ScHfTe4 (space group P2/m), sheet, 3 layers; HSE06+D3(BJ); mean density of states in a window of roughly ±0.2 eV centred on EF 0.297 states/eV per atom
Cd4Zn2STe5 (space group P1, triclinic), substitutional Mg impurity at the Zn site (Mg_Zn) (site 1 of 2), substituted fraction x = 1/6; HSE06 hybrid DFT; ΔE_sub -0.87 eV
TiRu2NiSi2 (space group P4mm, tetragonal); DFT (PBEsol); V/N 12.6 A^3/atom
In2Al (space group C2/c), (001) surface, 11.1 Å film; r2SCAN meta-GGA; surface energy σ 0.50 J/m^2
Ca3Ga3Si2TaO14 (space group P321, trigonal), substitutional Cl impurity at the O site (Cl_O) (next to 1 Ga and 1 Si), substituted fraction x = 1/28; r2SCAN meta-GGA; a 8.207 angstrom; cell length c 5.056 angstrom; average distance from the dopant site to its 2 nearest neighbors 2.360 angstrom; volume change per atom 4.049 %
Sc5Co4Pd (space group P4/mmm), (110) surface, 8.7 Å film; r2SCAN meta-GGA; work function 3.90 eV
(11-20)-oriented bismuth indate surface (space group R3c, rhombohedral), slab thickness = 11.7 Å; DFT (PBEsol); calculated E_gap 2.13 eV
(001)-oriented SnGe surface (space group Pmma, orthorhombic), 6.2 Å thick hydrogen-passivated film; optPBE-vdW; CBM depth below vacuum 4.51 eV